Computed values

LAK on r2SCAN geometries gives an O atom (bonded to 3 In; 3.32 Å from the defect) at interstitial H (charge +1; as a hydroxyl; nearest metals Ga at 2.5 Å, Zn at 2.7 Å, In at 2.9 Å, Ga at 3.0 Å and In at 3.0 Å) in low-density amorphous InGaZnO4 (5.24 g/cm³) (remark: such values missed their lab check; a learned potential made the glass) a ¹⁷O quadrupole coupling C_Q (eQV_zz/h) of 4.98 MHz.
DFT-r2SCAN predicts that an O atom (bonded to 3 Ga; 3.61 Å from the defect) at an O vacancy holding one H (charge -1; as H on metal; the missing O was bonded to 3 Ga; nearest metals Ga at 1.3 Å, Ga at 1.8 Å, Ga at 2.5 Å, Ga at 3.0 Å and Ga at 3.1 Å) in amorphous form of Ga2O3 (remark: such values missed their lab check; a learned potential made the glass; metals trap two of the electrons, and in HSE06 such forms are almost never as stable as charge +1) has a ¹⁷O quadrupole coupling C_Q (eQV_zz/h) of 6.10 MHz and an EFG asymmetry parameter η of 0.06.
HSE06 on r2SCAN geometries predicts that an O atom (bonded to 2 In, 1 Ga and 1 Zn at 1.87 to 2.35 Å) in non-crystalline In–Ga–Zn oxide with [In]:[Ga]:[Zn] = 2:1:2 (no defects, quench #4) (remark: such values missed their lab check; a learned potential made the glass) has a ¹⁷O quadrupole coupling C_Q (eQV_zz/h) of -3.49 MHz.